Compound	Symmetry	Case	Functional	Remark	Result
Sc5Co4Pd	P4/mmm, no. 123	(110) facet, t_film = 8.7 Å	HSE	-	E_vac − E_F 3.81 eV
MnIr3	P-6m2, no. 187	Mn-site Cu, substituted fraction x = 1/9	HSE	-	D(E) averaged from about 0.4 eV below to about 0.4 eV above E_F 0.714 states/eV per atom
Pt5PdCu6	P2/m, no. 10	(001) facet, t_film = 13.0 Å	r2SCAN+D3(BJ)-ATM	-	surface energy γ 1.82 J m-2
Ga7AlP2Sb6	R3m	-	GGA-PBEsol	-	formation energy per atom -0.14 eV/atom
PbSn2Te3	Immm	(100) surface, 11.2 Å film	GGA-PBEsol	doubtful	calculated E_gap 0.00 eV
fergusonite YNbO4	-	Nb-site Ba, substituted fraction x = 1/4	r²SCAN	-	net magnetic moment of the simulation cell (spin only) 3 μB; maximum atom-resolved spin moment 0.594 μB
Ca2HfIr3	P63/mmc	W substituting for Hf, 25% W	LDA	-	D(E) averaged from about 0.4 eV below to about 0.4 eV above E_F 0.629 states/eV per atom
Ba2AgCu	P-1	neutral Ag vacancy, 32-atom cell, from the pure elements	r2SCAN+SOC	doubtful: it includes the strain energy of another functional's geometry	formation energy E_f 0.79 eV
GeCu2O4	Fddd, no. 70	Cu-site Pd, substituted fraction x = 1/8	GGA-PBEsol	-	net magnetic moment of the simulation cell (spin only) 0.937 μB; maximum atom-resolved spin moment 0.575 μB
Pb3CdS4	Imm2, no. 44	(100) facet, t_film = 6.1 Å	optB88-vdW	-	EA 4.44 eV
LiSr4B3N6	Im-3m, no. 229	-	HISS	-	calculated maximum gap around the Fermi energy 3.829 eV; calculated energy separation between the highest filled and lowest empty states 3.829 eV
VMo3	-	slab model of the (010) surface, approximately 9 Å thick, {110} in cubic notation, with tantalum replacing the outermost vanadium	GGA-PBEsol	-	D(E) averaged from about 0.2 eV below to about 0.2 eV above E_F 0.716 states/eV per atom